DFT results

## zinc-blende InP (F-43m), vacancy of In next to a vacancy of P, charge -1, spin 1/2, about C3v symmetry, nucleus: In with 4 P at 2.55 to 2.58 Å, 4.06 Å from the atom with the most spin, mean of 3 alike
r2SCAN on HSE06 geometries results
remark: this charge is never the stable one
net spin on the atom (in its Voronoi cell): 0.008 electrons

## baddeleyite-type HfO₂, complex of the H interstitial and the N interstitial (Hᵢ–Nᵢ), charge +1, spin 1/2, about C1 symmetry, nucleus: Hf with 7 O at 2.03 to 2.30 Å and 1 N at 2.86 Å, 2.86 Å from the atom with the most spin
HSE06 results
remark: this charge is never the stable one
net spin on the atom (in its Voronoi cell): 0.004 electrons
net p spin on the atom (in its PAW sphere): 0.001 electrons
net d spin on the atom (in its PAW sphere): 0.003 electrons

## 3C-SiC (F-43m), complex of the Si vacancy and the H interstitial (V_{Si}–Hᵢ), 3C polytype, charge -1, spin 1, about C3v symmetry, nucleus: Si with 4 C at 1.83 to 1.91 Å, 1.83 Å from the atom with the most spin, mean of 3 alike
PBEsol on HSE06 geometries results
net spin on the atom (in its Voronoi cell): 0.007 electrons

## diamond-cubic Ge, complex of a single vacancy and a single vacancy (VGe–VGe), at the measured lattice, charge -3, spin 1/2, about C1 symmetry, nucleus: Ge with 3 Ge at 2.49 to 2.52 Å, with the most spin
PBEsol on HSE06 geometries results
remark: probably depends on the cell's size; sensitive to the k-mesh
net spin on the atom (in its Voronoi cell): 0.078 electrons